Simulation summary

m-HfO₂, Ba_Hf-Liᵢ, charge 0, spin 1/2, about C1 symmetry, nucleus: Hf with 7 O at 2.02 to 2.22 Å, 2.17 Å from the atom with the most spin by PBEsol on HSE06 geometries (remark: this charge is never the stable one) -> spin-up minus spin-down electron count in the atom's Voronoi cell -0.004 electrons
4H-SiC, Rhᵢ center, 4H polytype, charge +2, spin 1/2, about Cs symmetry, nucleus: Si with 4 C at 1.85 to 1.94 Å, 2.65 Å from the atom with the most spin by DD-PBE0 on HSE06 geometries -> spin-up minus spin-down electron count in the atom's Voronoi cell 0.006 electrons